DFT results

At the ωB97M-V//r2SCAN+rVV10 level, (cyclopentadienyl)tris(dimethylamido)hafnium adsorbed on dried amorphous SiO2 surface exposing strained Si sites (free OH density 1.4 nm⁻²) (in-plane cell area 1.45 nm²) (remark: not checked against measurements; one patch of a glass that a learned potential made; the adsorbed molecule has a nearly broken bond; the slab has a lower form) shows a molecular adsorption energy (negative if bound) of -3.80 eV.
According to optB88-vdW//r2SCAN+rVV10, HfCl4 adsorbed on a full inhibitor layer of aniline (bound by aniline + OH* → C6H6N* + H2O; 4.5 per nm²) on amorphous Al2O3 surface bearing 7.2 OH groups per nm² (in-plane cell area 1.11 nm²) (remark: not checked against measurements; one patch of a glass that a learned potential made; the slab has a lower form) has a molecular adsorption energy (negative if bound) of -0.46 eV.
At the rev-vdW-DF2//r2SCAN+rVV10 level, HfI4 adsorbed on a full inhibitor layer of butanal (bound by butanal → C4H7O* + ½ H2; 3.8 per nm²) on clean ruthenium (0001) surface (in-plane cell area 1.57 nm²) (remark: not checked against measurements; it binds more strongly between the inhibitors) shows a molecular adsorption energy (negative if bound) of -0.54 eV.
At the HSE06-D3(BJ)//r2SCAN+rVV10 level, Mo(C6H6)2 adsorbed on a full inhibitor layer of acetic acid (bound by AcOH + NH2* → C2H3O2* + NH3; 4.3 per nm²), less one molecule per cell, on amorphous Si3N4 with 4.3 NH2 and 4.3 NH per nm² (1.16 nm² cell) (remark: not checked against measurements; a structure isn't fully relaxed; one patch of a glass that a learned potential made; the slab has a lower form) shows a molecular adsorption energy (negative if bound) of -0.86 eV.